When Ca3AlN in Pm-3m (on the lattice of Ca3GaN) is calculated with r2SCAN meta-GGA, the resistivity ρ at 300 K is 26.7 μΩ·cm. When Sr4N2HCl in #166 is calculated with PBE0, the cell volume per atom is 21.4 Å^3/atom. When GeHfO4 in #20 is calculated with DFT (PBEsol), the electron effective mass m* is 0.73 m₀. When CaRhNiSn2 in #119 is calculated with DFT (PBEsol), the single-crystal elastic constant C33 is 129.7 GPa, the single-crystal elastic constant C44 is 23.33 GPa, the Poisson's ratio (Voigt–Reuss–Hill average) is 0.403, the polycrystalline longitudinal sound velocity is 3.799 km/s, the v_t (polycrystal) is 1.533 km/s and the θ_D^el is 188.8 K.